α-cristobalite SiO₂(101) surface with 4.9 single silanol groups per nm², band of the O-H stretch of weakly hydrogen-bonded OH bonded to Si (one mode per cell) at the reacting site before the step O-MoOCl3* + H2S → O-MoOCl2(SH)* + HCl (earlier: MoOCl4 binds at O-H and loses Cl as HCl), cell area 1.6 nm² | GGA-PBEsol | average length of the stretching bonds: 0.974 angstrom